Calculated properties

Within optB86b-vdW on r2SCAN geometries, a silver interstitial in Al1 N1 Ti2 (P6₃/mmc) (remark: not checked against measurements) is found to have a heat of solution of Ag from bulk silver of 2.41 eV.